DFT results

single Ag adatom at an A step (with a square microfacet) of Zn(0001) by transition-state theory on RPBE with r2SCAN+rVV10's prefactor (remark: the same calculation in r2SCAN+rVV10 missed its lab check on barriers; only a scale, as the barrier is under 3 kT) -> per-path rate constant for interlayer hopping down the step at 25 °C 1.4e+12 s⁻¹, per-path rate constant for interlayer hopping down the step at 100 °C 1.4e+12 s⁻¹, per-path rate constant for interlayer hopping down the step at 250 °C 1.4e+12 s⁻¹, per-path rate constant for interlayer hopping down the step at 400 °C 1.4e+12 s⁻¹